Computed values

According to DD-PBE0 on HSE06 geometries, N substituting for O in ZrSiO₄ [I4₁/amd] (charge +3, spin 1, about C1 symmetry, nucleus: Si with 4 O at 1.58 to 1.77 Å, 2.41 Å from the atom with the most spin) (remark: this charge is never the stable one; a lower, rearranged state exists; the isotropic part lacks core polarization) has an isotropic hyperfine interaction with the ²⁹Si nucleus of -21.3 MHz and an anisotropic ²⁹Si hyperfine constant b (A∥ = a + 2b) of -2.37 MHz.